SrNiGe3 (space group Fmm2) / TM / density of states within about 0.4 eV of the Fermi level: 0.339 states/eV per atom
B2 CoFe / PBEsol+SOC / density of states within about 0.4 eV of the Fermi level: 0.915 states/eV per atom / largest spin moment on one atom: 2.740 μB / largest orbital moment on one atom, in size: 0.069 μB [experiment: ordered moment 2.8 μB (for Fe, ordered alloy, approximate, neutron diffraction and magnetization)]
Y6InAgZn4 (space group I4/mmm) / PBEsol / density of states within about 0.4 eV of the Fermi level: 0.866 states/eV per atom / shear modulus (Hill average): 32.55 GPa / Young's modulus (Hill average): 84.11 GPa / highest zone-centre vibration of the computed cell: 175.3 cm⁻¹ / energy of mixing from Y3AgZn2 and Y3InZn2 in the P4/mmm structure: 8.760 meV/atom / Poisson's ratio (Hill average): 0.292
ordered Ba0.5Ca0.5Au2Si2 (space group Cmmm) / HSE06 / density of states within about 0.4 eV of the Fermi level: 0.278 states/eV per atom / highest zone-centre vibration of the computed cell: 398.3 cm⁻¹ / energy of mixing from CaAu2Si2 and BaAu2Si2 in the I4/mmm structure: 12.87 meV/atom
NbSn3S8 (space group P-3m1), at 0.5 GPa / HSE06+D3(BJ) / density of states within about 0.4 eV of the Fermi level: 0.254 states/eV per atom
CdHgZn4Se2Te4 (space group P2) / optB88-vdW / density of states within about 0.4 eV of the Fermi level: 0.088 states/eV per atom
ScPd2Zn3 (space group P4mm) / r²SCAN / density of states within about 0.4 eV of the Fermi level: 0.402 states/eV per atom
MgCd2Nd (space group Fm-3m) / PBEsol / density of states within about 0.4 eV of the Fermi level: 1.796 states/eV per atom / spin polarisation near the Fermi level: 76.14 % / largest spin moment on one atom: 3.339 μB / energy of mixing from Mg3Nd and Cd3Nd in the Fm-3m structure: -84.93 meV/atom
Sc4Zr2In2ON (space group I4/mmm) / r²SCAN / density of states within about 0.4 eV of the Fermi level: 0.649 states/eV per atom / highest zone-centre vibration of the computed cell: 510.5 cm⁻¹ / energy of mixing from Sc2ZrInO and Sc2ZrInN in the P4/mmm structure: -2.480 meV/atom
Cr2Pt4NiPd (space group I4/mmm) / HSE03 / density of states within about 0.4 eV of the Fermi level: 0.606 states/eV per atom / spin polarisation near the Fermi level: 19.27 % / largest spin moment on one atom: 3.476 μB / energy of mixing from CrPt2Ni and CrPt2Pd in the P4/mmm structure: -9.083 meV/atom
HfTaNbAu (space group I4/mmm) / MS1 / density of states within about 0.4 eV of the Fermi level: 0.824 states/eV per atom / energy of mixing from Ta2NbAu and Hf2NbAu in the P4/mmm structure: -7.449 meV/atom
ordered SnSb1.5As1.5 (space group Fmm2) / PBEsol / density of states within about 0.4 eV of the Fermi level: 0.430 states/eV per atom / highest zone-centre vibration of the computed cell: 154.4 cm⁻¹